Computed values

At the r2SCAN meta-GGA level, an O atom (bonded to 2 Ga and 1 Zn; 3.10 Å from the defect) at an O vacancy holding one H (charge +1; as H on metal; the missing O was bonded to 2 Ga and 2 Zn; nearest metals Ga at 2.2 Å, Zn at 2.4 Å, Ga at 2.4 Å, Zn at 2.6 Å and Ga at 3.5 Å) in amorphous gallium-zinc oxide (2:1 Ga:Zn) (remark: not checked against measurements; a learned potential made the glass; without the cell's charged background, about 0.2 eV higher per unit of positive charge; with the core hole its sign may differ) shows an initial-state chemical shift of the O 1s binding energy from its mean in the defect-free film of 0.22 eV and an O 1s binding energy shift without final-state effects, relative to the same atom in the absence of the defect of 0.44 eV.
At the r2SCAN meta-GGA level, an O atom (bonded to 1 Ga and 3 Zn; 2.45 Å from the defect) at an O vacancy holding two H (charge 0; as two H on metals; the missing O was bonded to 2 In and 2 Zn; nearest metals In at 2.0 Å, Zn at 2.1 Å, Zn at 2.2 Å, In at 2.9 Å and Ga at 3.1 Å) in amorphous indium gallium zinc oxide with an atomic ratio of In:Ga:Zn = 1:1:4 (remark: not checked against measurements; a learned potential made the glass; with the core hole its sign may differ) shows an initial-state chemical shift of the O 1s binding energy from its mean in the defect-free film of 0.20 eV and an O 1s binding energy shift without final-state effects, relative to the same atom in the absence of the defect of 0.27 eV.
According to r2SCAN meta-GGA, an O atom (neighbours Zn at 1.83 Å (which has 4 O), Zn at 1.87 Å (4 O), In at 2.08 Å (5 O)) in amorphous indium gallium zinc oxide with an atomic ratio of In:Ga:Zn = 2:1:3 (quenched, defect-free, sample ID 7) (remark: not checked against measurements; a learned potential made the glass) has an initial-state chemical shift of the O 1s binding energy from its mean in the defect-free film of -0.74 eV.
At the r2SCAN meta-GGA level, an O atom (neighbours In at 2.06 Å (which has 4 O), In at 2.21 Å (6 O), In at 2.24 Å (5 O), In at 2.25 Å (6 O); 2.52 Å from the defect) at an O vacancy (charge +2; the missing O was bonded to 3 In and 1 Zn; nearest metals Zn at 2.2 Å, In at 2.4 Å, In at 2.5 Å, In at 2.6 Å and In at 3.0 Å) in amorphous indium gallium zinc oxide with an atomic ratio of In:Ga:Zn = 5:1:3 (remark: not checked against measurements; a learned potential made the glass; without the cell's charged background, about 0.2 eV higher per unit of positive charge; with the core hole its sign may differ) shows an initial-state chemical shift of the O 1s binding energy from its mean in the defect-free film of 0.40 eV and an O 1s binding energy shift without final-state effects, relative to the same atom in the absence of the defect of 0.54 eV.
According to r2SCAN meta-GGA, an O atom (neighbours In at 2.04 Å (which has 6 O), In at 2.12 Å (6 O), In at 2.13 Å (6 O); 3.47 Å from the defect) at an O vacancy holding one H (charge +1; as H on metal; the missing O was bonded to 4 In; nearest metals In at 2.0 Å, In at 2.5 Å, In at 2.6 Å, In at 3.4 Å and In at 4.2 Å) in amorphous indium gallium zinc oxide with an atomic ratio of In:Ga:Zn = 10:1:1 (remark: not checked against measurements; a learned potential made the glass; without the cell's charged background, about 0.2 eV higher per unit of positive charge; with the core hole its sign may differ) has an initial-state chemical shift of the O 1s binding energy from its mean in the defect-free film of -0.44 eV and an O 1s binding energy shift without final-state effects, relative to the same atom in the absence of the defect of -0.26 eV.
At the r2SCAN meta-GGA level, an O atom (neighbours In at 2.12 Å (which has 6 O), In at 2.18 Å (6 O), In at 2.27 Å (6 O), In at 2.45 Å (6 O)) in amorphous indium-zinc oxide (1:1 In:Zn) (quenched, defect-free, sample ID 5) (remark: not checked against measurements; a learned potential made the glass) shows an initial-state chemical shift of the O 1s binding energy from its mean in the defect-free film of 0.31 eV.
At the r2SCAN meta-GGA level, an O atom (bonded to 3 In and 1 Zn; 3.76 Å from the defect) at interstitial H (charge -1; as a hydroxyl; nearest metals In at 2.4 Å, Zn at 2.4 Å, In at 2.5 Å, Ga at 2.6 Å and In at 3.1 Å) in amorphous indium gallium zinc oxide with an atomic ratio of In:Ga:Zn = 3:2:1 (remark: not checked against measurements; a learned potential made the glass; metals trap two of the electrons, and in HSE06 such forms are almost never as stable as charge +1; without the cell's charged background, about 0.2 eV higher per unit of positive charge; with the core hole its sign may differ) shows an initial-state chemical shift of the O 1s binding energy from its mean in the defect-free film of -0.03 eV and an O 1s binding energy shift without final-state effects, relative to the same atom in the absence of the defect of 0.20 eV.
At the r2SCAN meta-GGA level, an O atom (bonded to 2 Ga and 1 Zn; 3.15 Å from the defect) at an O vacancy holding two H (charge 0; as two H on metals; the missing O was bonded to 2 In and 1 Ga; nearest metals Ga at 1.8 Å, In at 2.1 Å, In at 2.5 Å, Ga at 3.0 Å and Zn at 3.0 Å) in amorphous indium gallium zinc oxide with an atomic ratio of In:Ga:Zn = 2:3:1 (remark: not checked against measurements; a learned potential made the glass; with the core hole its sign may differ) shows an initial-state chemical shift of the O 1s binding energy from its mean in the defect-free film of 0.19 eV and an O 1s binding energy shift without final-state effects, relative to the same atom in the absence of the defect of 0.16 eV.
At the r2SCAN meta-GGA level, an O atom (bonded to 2 In, 1 Ga and 1 Zn; 2.52 Å from the defect) at an O vacancy holding one H (charge -1; as H on metal; the missing O was bonded to 1 In and 2 Ga; nearest metals In at 1.7 Å, Ga at 1.9 Å, Ga at 1.9 Å, Ga at 3.2 Å and Ga at 3.6 Å) in amorphous In-Ga-Zn oxide (In:Ga:Zn = 1:4:1) (remark: not checked against measurements; a learned potential made the glass; metals trap two of the electrons, and in HSE06 such forms are almost never as stable as charge +1; without the cell's charged background, about 0.2 eV higher per unit of positive charge; with the core hole its sign may differ) shows an initial-state chemical shift of the O 1s binding energy from its mean in the defect-free film of -0.22 eV and an O 1s binding energy shift without final-state effects, relative to the same atom in the absence of the defect of -0.06 eV.
According to r2SCAN meta-GGA, an O atom (bonded to 1 In and 2 Ga; 3.69 Å from the defect) at interstitial H (charge -1; as a hydroxyl; nearest metals Ga at 2.6 Å, In at 2.7 Å, In at 2.9 Å, In at 2.9 Å and Ga at 2.9 Å) in amorphous In-Ga oxide (In:Ga = 1:1) (remark: not checked against measurements; a learned potential made the glass; metals trap two of the electrons, and in HSE06 such forms are almost never as stable as charge +1; without the cell's charged background, about 0.2 eV higher per unit of positive charge; with the core hole its sign may differ) has an initial-state chemical shift of the O 1s binding energy from its mean in the defect-free film of 0.14 eV and an O 1s binding energy shift without final-state effects, relative to the same atom in the absence of the defect of 0.02 eV.
At the r2SCAN meta-GGA level, an O atom (bonded to 3 Ga; 3.58 Å from the defect) at an O vacancy holding one H (charge +1; as H on metal; the missing O was bonded to 3 Ga; nearest metals Ga at 1.9 Å, Ga at 2.2 Å, Ga at 2.5 Å, Ga at 3.4 Å and Ga at 3.4 Å) in amorphous indium-gallium oxide (1:5 In:Ga) (remark: not checked against measurements; a learned potential made the glass; includes a lasting rearrangement of the glass; without the cell's charged background, about 0.2 eV higher per unit of positive charge; with the core hole its sign may differ) shows an initial-state chemical shift of the O 1s binding energy from its mean in the defect-free film of 0.11 eV and an O 1s binding energy shift without final-state effects, relative to the same atom in the absence of the defect of 0.30 eV.
According to r2SCAN meta-GGA, an O atom (of a hydroxyl; neighbours Zn at 2.09 Å (which has 4 O), In at 2.19 Å (5 O), In at 2.28 Å (5 O); H at 1.016 Å; 1.02 Å from the defect) at interstitial H (charge -1; as a hydroxyl; nearest metals Zn at 2.5 Å, In at 2.7 Å, In at 2.9 Å, In at 2.9 Å and In at 3.1 Å) in amorphous indium-zinc oxide (5:1 In:Zn) (remark: not checked against measurements; a learned potential made the glass; it may ionize in a larger cell; metals trap two of the electrons, and in HSE06 such forms are almost never as stable as charge +1; includes a lasting rearrangement of the glass; without the cell's charged background, about 0.2 eV higher per unit of positive charge; with the core hole its sign may differ) has an initial-state chemical shift of the O 1s binding energy from its mean in the defect-free film of 0.71 eV and an O 1s binding energy shift without final-state effects, relative to the same atom in the absence of the defect of 0.22 eV.